First-principles data

DFT-r2SCAN predicts that CaCuSb (No. 187) has an optical absorption per unit volume of a small spherical particle in water between 400 and 700 nm of 12 μm²/μm³ and an optical absorption per unit volume of a small spherical particle in water between 700 and 1350 nm of 1.0 μm²/μm³. DFT-r2SCAN predicts that ZrWFe4 (No. 216) has an optical absorption per unit volume of a small spherical particle in water between 400 and 700 nm of 11 μm²/μm³ and an optical absorption per unit volume of a small spherical particle in water between 700 and 1350 nm of 3.7 μm²/μm³. DFT-r2SCAN gives V2WRh9 (No. 166) an optical absorption per unit volume of a small spherical particle in water between 400 and 700 nm of 5.2 μm²/μm³ and an optical absorption per unit volume of a small spherical particle in water between 700 and 1350 nm of 2.0 μm²/μm³. DFT-r2SCAN gives CoPdAu (No. 129) an optical absorption per unit volume of a small spherical particle in water between 400 and 700 nm of 19 μm²/μm³ and an optical absorption per unit volume of a small spherical particle in water between 700 and 1350 nm of 3.7 μm²/μm³.